Simulation summary

ordered Ba₀.₅Ca₁.₅Ni (space group C2/m, monoclinic) / r2SCAN+rVV10 / 46 component of the elastic stiffness tensor in Voigt notation -3.7 GPa
Pb8Cd(BO3)6 (space group R-3) / r2SCAN meta-GGA / bulk modulus B_0 41 GPa
Ba₅Sr₄ (space group I4/mmm, tetragonal) / r2SCAN meta-GGA / plasma energy ħω_p 1.63 eV / rms Fermi velocity ⟨v_F²⟩^(1/2) 2.91 ×10⁵ m/s / ρ_0 × λ 58.4 ×10⁻¹⁶ Ω m² / ħω_p,min 1.41 eV / ω_p,max 2.01 eV / resistivity–mean free path product along the best axis 39.0 ×10⁻¹⁶ Ω m²
La₂Y₂Ru (space group C2/m, monoclinic) / r2SCAN meta-GGA / V_zz at the Ru nucleus -8.46 ×10²¹ V/m² / η of the EFG at Ru 0.07 / magnitude of e²qQ/h at the Ru site 94.1 MHz / highest Ru NQR frequency 28.2 MHz
BaAg4Au8 (space group I4/mmm) / r2SCAN meta-GGA / unscreened free-carrier plasma energy ħω_p 4.66 eV / minimum Drude plasma frequency over polarization directions 4.54 eV / Q_LSP (−ε′/ε″) at 633 nm 1.1 / solar absorptance α_s (opaque) 30 % / T_vis of a 10 nm film 38 % / bandwidth of hyperbolic dispersion 0.00 eV
SrIrPdGa₂ (space group I4̄m2, tetragonal) / r2SCAN meta-GGA / occupation n_4p per Ga atom 2.3 / occupied Ga 4p band center relative to the Fermi level -2.92 eV
TbMn₄Al₈ (space group I4/mmm, tetragonal) / r2SCAN meta-GGA (remark: With all its spins parallel, the crystal lies 21 meV per spin above this order in r2SCAN, which is far less than in the model. So its spins don't follow the model, and none of these values can be relied on) / mean local plus induced spin moment per Mn atom 2.55 μ_B
Fr₂LiBr₃ (space group Cmcm, orthorhombic) / r2SCAN+rVV10 / formation energy per atom -1.9 eV atom⁻¹
PbSb2O6-type SrSb₂O₆ (space group P3̄1m, trigonal) / r2SCAN meta-GGA / bulk modulus B_0 102 GPa
BiMg₂VO₆ (space group Cmcm, orthorhombic) / r2SCAN meta-GGA / c-axis electron effective mass 0.92 m_0 / electron effective mass along a 1.7 m_0 / m_e*[010] 24 m_0
Sr₂MnCl₆ (space group P2₁/c, monoclinic) / r2SCAN+U+rVV10 / E above hull 3 meV/atom / density ρ 3.26 g/cm³
ordered CoAs₀.₂₅P₀.₇₅ (space group Pm, monoclinic) / r2SCAN meta-GGA / average volume per atom 12 Å3/atom
C₂₀H₁₄N₂O (space group P1̄, triclinic) / r2SCAN+rVV10 / average volume per atom 10 Å3/atom
CeY2S5 (space group Cmcm) / r2SCAN+rVV10 shifted to the HSE06 gap / calculated optical absorption onset relative to E_g 0.15 eV / photon energy hν at the 10 per micron onset of direct absorption 2.39 eV / absorption coefficient at 589 nm from direct transitions 1.9 per μm / ideal solar cell efficiency for a 0.5 μm thick absorber with direct absorption only 20.2 %
Y₂C₂Te (space group C2/c, monoclinic) / r2SCAN meta-GGA / 400–700 nm absorption cross section per volume of a sphere in water in the small-particle limit 18 μm²/μm³ / 700–1350 nm absorption cross section per volume of a sphere in water in the small-particle limit 6.8 μm²/μm³
Ba₃Ge₂N₂ (space group P2₁/m, monoclinic) / r2SCAN+rVV10 / reflectivity for light of wavelength 450 nm 32 % / reflectivity for light of wavelength 550 nm 34 % / reflectivity for light of wavelength 633 nm 33 % / reflectivity for light of wavelength 650 nm 32 %